Simulation summary

We ran r2SCAN on C on Si's site with added H near the interface of nitrided SiO2 on 4H-SiC(11-20) (interface 1, depth 2.3 Å on the 4H-SiC side) (remark: one site in one model; not checked against measurements) and found that its binding energy of H relative to a free H atom (positive if bound), charge state -1 before and after binding is 3.26 eV and its Eb vs. free H atom (EF = Ec of 4H-SiC, > 0 if bound) is 3.06 eV.